We ran LC-ωPBE-D3(BJ)/SMD//B3LYP-D4 with no outer waters on the aqueous conversion of [La(C2H6O7P2)(H2O)6]⁺ (square antiprismatic, singlet, ligand bound by 2 phosphoryl O, protonated at alcohol O and phosphoryl O ×2) to [La(C2H6O7P2)(H2O)6]⁺ (dodecahedral, singlet, ligand bound by 2 phosphoryl O, protonated at alcohol O and phosphoryl O ×2) (ligand, in any protonation state: 1-hydroxyethane-1,1-diphosphonate) (remark: not checked against measurements) and found that its ΔG° at 25 °C is 2.5 kJ mol⁻¹.

When the aqueous conversion of [Zr(HPO4)(OH)2(H2O)3] (pentagonal bipyramidal, singlet, ligand bound by 2 phosphoryl O, protonated at phosphoryl O) to [Zr(HPO4)(OH)2(H2O)3] (octahedral, singlet, ligand bound by 1 phosphoryl O, protonated at phosphoryl O) (ligand, in any protonation state: phosphate) is calculated with ωB97M-V/SMD//B3LYP-D4 with no outer waters (remark: not checked against measurements), the ΔG° at 25 °C is 9.8 kJ mol⁻¹.

We ran LC-ωPBE-D3(BJ)/SMD//B3LYP-D4 with no outer waters on the aqueous conversion of [Zn(C2H7NO)2(H2O)2]²⁺ (octahedral, singlet, ligand bound by 2 alcohol OH and 2 amine N, protonated at coordinated alcohol O ×2) to [Zn(C2H7NO)2(H2O)3]²⁺ (octahedral, singlet, ligand bound by 1 alcohol OH and 2 amine N, protonated at alcohol O and coordinated alcohol O) (balanced by liquid water; ligand, in any protonation state: ethanolamine) (remark: not checked against measurements) and found that its ΔG° at 25 °C is 22.2 kJ mol⁻¹.

When the aqueous conversion of [Zn(C6H5O2)(H2O)4]⁺ (octahedral, singlet, ligand bound by 1 phenolic O and 1 phenolic OH, protonated at coordinated phenolic O) to [Zn(C6H5O2)(H2O)3]⁺ (trigonal bipyramidal, singlet, ligand bound by 1 phenolic O and 1 phenolic OH, protonated at coordinated phenolic O) (balanced by liquid water; ligand, in any protonation state: catecholate) is calculated with r²SCAN-D4/SMD//B3LYP-D4 with no outer waters (remark: not checked against measurements), the ΔG° at 25 °C is 9.5 kJ mol⁻¹.

We ran PBE0-D3(BJ)/SMD//B3LYP-D4 with no outer waters on the aqueous conversion of [Ru(OH)5(H2O)]⁻ (octahedral, triplet) to [Ru(OH)5]⁻ (trigonal bipyramidal, singlet) (reaction balanced with liquid water) (remark: not checked against measurements) and found that its ΔG° at 25 °C is 17.1 kJ mol⁻¹.

When the aqueous conversion of [Cu(SO4)(H2O)3]⁻ (roughly tetrahedral, singlet, ligand bound by 1 sulfuryl O) to [Cu(SO4)(H2O)2]⁻ (T-shaped, singlet, ligand bound by 1 sulfuryl O) (balanced by liquid water; ligand, in any protonation state: sulfate) is calculated with PBE0-D3(BJ)/SMD//B3LYP-D4 with no outer waters (remark: not checked against measurements), the ΔG° at 25 °C is -4.3 kJ mol⁻¹.

When the aqueous conversion of [Ni(C2H4N4)(OH)(H2O)4]⁺ (octahedral, triplet, ligand bound by 1 ring N, protonated at ring N) to [Ni(C2H3N4)(H2O)5]⁺ (octahedral, triplet, ligand bound by 1 ring N) (balanced by liquid water; ligand, in any protonation state: 3-amino-1,2,4-triazole) is calculated with ωB97M-V/SMD//B3LYP-D4 with 12 explicit outer waters and a learned potential's vibrations (remark: not checked against measurements; unsure by about 10 kJ/mol), the ΔG° at 25 °C is 11.0 kJ mol⁻¹.

When the aqueous conversion of [Ru(HO2)2(OH)2(H2O)2] (octahedral, triplet, ligand bound by 2 O, protonated at O ×2) to [Ru(HO2)(O2)(OH)(H2O)2] (trigonal bipyramidal, singlet, ligand bound by 2 O, protonated at O) (balanced by liquid water; ligand, in any protonation state: peroxide) is calculated with PBE0-D3(BJ)/SMD//B3LYP-D4 with no outer waters (remark: not checked against measurements), the ΔG° at 25 °C is 7.7 kJ mol⁻¹.

We ran PBE0-D3(BJ)/SMD//B3LYP-D4 with no outer waters on the aqueous conversion of [Fe(NH3)4(H2O)2]²⁺ (octahedral, quintet) to [Fe(NH3)4(H2O)2]²⁺ (octahedral, singlet) (remark: not checked against measurements; a species may have a lower form) and found that its ΔG° at 25 °C is 111.7 kJ mol⁻¹.

When the aqueous conversion of [Cu(C2H3N)(H2O)5]²⁺ (octahedral, doublet, ligand bound by 1 N) to [Cu(C2H3N)(H2O)4]²⁺ (square pyramidal, doublet, ligand bound by 1 N) (balanced by liquid water; ligand, in any protonation state: acetonitrile) is calculated with ωB97M-V/SMD//B3LYP-D4 with no outer waters (remark: not checked against measurements), the ΔG° at 25 °C is 5.8 kJ mol⁻¹.

We ran LC-ωPBE-D3(BJ)/SMD//B3LYP-D4 with no outer waters on the aqueous conversion of [Ti(H2PO2)(OH)3(H2O)2] (distorted octahedral, singlet, ligand bound by 1 O) to [Ti(H2PO2)(OH)3] (tetrahedral, singlet, ligand bound by 1 O) (balanced by liquid water; ligand, in any protonation state: hypophosphite) (remark: not checked against measurements) and found that its ΔG° at 25 °C is 6.7 kJ mol⁻¹.

We ran PBE0-D3(BJ)/SMD//B3LYP-D4 with no outer waters on the aqueous conversion of [Si(C2H3O2)2(OH)2] (tetrahedral, singlet, ligand bound by 2 carboxyl O) to [Si(C2H3O2)2(OH)2(H2O)] (trigonal bipyramidal, singlet, ligand bound by 2 carboxyl O) (balanced by liquid water; ligand, in any protonation state: acetate) (remark: not checked against measurements) and found that its ΔG° at 25 °C is 12.7 kJ mol⁻¹.

When the aqueous conversion of [TiO(SO4)(H2O)4] (distorted octahedral, singlet, ligand bound by 1 sulfuryl O) to [Ti(SO4)(OH)2(H2O)3] (octahedral, singlet, ligand bound by 1 sulfuryl O) (balanced by liquid water; ligand, in any protonation state: sulfate) is calculated with PBE0-D3(BJ)/SMD//B3LYP-D4 with no outer waters (remark: not checked against measurements), the ΔG° at 25 °C is -4.7 kJ mol⁻¹.

We ran PBE0-D3(BJ)/SMD//B3LYP-D4 with no outer waters on the aqueous conversion of [Cu(C4H3O6)(H2O)3]⁻ (square pyramidal, doublet, ligand bound by 1 alcohol O and 1 carboxyl O, protonated at alcohol O) to [Cu(C4H4O6)(OH)(H2O)]⁻ (square pyramidal, doublet, ligand bound by 1 alcohol OH and 2 carboxyl O, protonated at alcohol O and coordinated alcohol O) (balanced by liquid water; ligand, in any protonation state: L-tartrate) (remark: not checked against measurements) and found that its ΔG° at 25 °C is -3.6 kJ mol⁻¹.

We ran ωB97M-V/SMD//B3LYP-D4 with 12 explicit outer waters and a learned potential's vibrations on the aqueous conversion of [Ga(NH3)2(OH)(H2O)3]²⁺ (octahedral, singlet) to [Ga(NH3)2(OH)(H2O)2]²⁺ (trigonal bipyramidal, singlet) (reaction balanced with liquid water) (remark: not checked against measurements; unsure by about 10 kJ/mol) and found that its ΔG° at 25 °C is 13.0 kJ mol⁻¹.

We ran PBE0-D3(BJ)/SMD//B3LYP-D4 with no outer waters on the aqueous conversion of [CoF4(OH)(H2O)]²⁻ (octahedral, singlet) to [CoF4(OH)]²⁻ (trigonal bipyramidal, quintet) (reaction balanced with liquid water) (remark: not checked against measurements) and found that its ΔG° at 25 °C is -69.9 kJ mol⁻¹.

We ran ωB97M-V/SMD//B3LYP-D4 with no outer waters on the aqueous conversion of [WO(OH)5]²⁻ (octahedral, doublet) to [WO2(OH)3]²⁻ (trigonal bipyramidal, doublet) (reaction balanced with liquid water) (remark: not checked against measurements) and found that its ΔG° at 25 °C is 17.9 kJ mol⁻¹.

When the aqueous conversion of [Co(SO4)2(H2O)4]²⁻ (octahedral, quartet, ligand bound by 2 sulfuryl O) to [Co(SO4)2(H2O)3]²⁻ (octahedral, quartet, ligand bound by 3 sulfuryl O) (balanced by liquid water; ligand, in any protonation state: sulfate) is calculated with LC-ωPBE-D3(BJ)/SMD//B3LYP-D4 with no outer waters (remark: not checked against measurements), the ΔG° at 25 °C is -0.5 kJ mol⁻¹.

We ran ωB97M-V/SMD//B3LYP-D4 with no outer waters on the aqueous conversion of [Ru(C6H6O7)(H2O)4]⁺ (octahedral, doublet, ligand bound by 1 alcohol O and 1 carboxyl O, protonated at carboxyl O ×2) to [Ru(C6H6O7)(H2O)3]⁺ (octahedral, doublet, ligand bound by 1 alcohol OH and 2 carboxyl O, protonated at carboxyl O and coordinated alcohol O) (balanced by liquid water; ligand, in any protonation state: citrate) (remark: not checked against measurements) and found that its ΔG° at 25 °C is -6.2 kJ mol⁻¹.

We ran PBE0-D3(BJ)/SMD//B3LYP-D4 with no outer waters on the aqueous conversion of [AlF3(OH)]⁻ (tetrahedral, singlet) to [AlF3(OH)(H2O)]⁻ (trigonal bipyramidal, singlet) (reaction balanced with liquid water) (remark: not checked against measurements) and found that its ΔG° at 25 °C is 30.0 kJ mol⁻¹.

We ran PBE0-D3(BJ)/SMD//B3LYP-D4 with no outer waters on the aqueous conversion of [Co(C2O4)(H2O)4]⁺ (octahedral, singlet, ligand bound by 2 carboxyl O) to [Co(C2HO4)(OH)(H2O)3]⁺ (octahedral, quintet, ligand bound by 2 carboxyl O, protonated at carboxyl O) (balanced by liquid water; ligand, in any protonation state: oxalate) (remark: not checked against measurements) and found that its ΔG° at 25 °C is 15.6 kJ mol⁻¹.

When the aqueous conversion of [Hf(HPO4)(OH)4(H2O)]²⁻ (octahedral, singlet, ligand bound by 1 phosphoryl O, protonated at phosphoryl O) to [Hf(H2PO4)(OH)5]²⁻ (octahedral, singlet, ligand bound by 1 phosphoryl O, protonated at phosphoryl O ×2) (balanced by liquid water; ligand, in any protonation state: phosphate) is calculated with LC-ωPBE-D3(BJ)/SMD//B3LYP-D4 with no outer waters (remark: not checked against measurements), the ΔG° at 25 °C is 8.4 kJ mol⁻¹.

We ran ωB97M-V/SMD//B3LYP-D4 with no outer waters on the aqueous conversion of [WO2(C2H4NO2)(C2H5NO2)(OH)] (distorted octahedral, singlet, ligand bound by 1 amine N and 2 carboxyl O, protonated at amine N) to [WO2(C2H4NO2)(C2H5NO2)(OH)(H2O)] (octahedral, singlet, ligand bound by 2 carboxyl O, protonated at amine N) (balanced by liquid water; ligand, in any protonation state: glycinate) (remark: not checked against measurements) and found that its ΔG° at 25 °C is 36.1 kJ mol⁻¹.

When the aqueous conversion of [Bi(C2O4)(H2O)6]⁺ (square antiprismatic, singlet, ligand bound by 2 carboxyl O) to [Bi(C2O4)(H2O)4]⁺ (octahedral, singlet, ligand bound by 2 carboxyl O) (balanced by liquid water; ligand, in any protonation state: oxalate) is calculated with LC-ωPBE-D3(BJ)/SMD//B3LYP-D4 with no outer waters (remark: not checked against measurements), the ΔG° at 25 °C is -10.2 kJ mol⁻¹.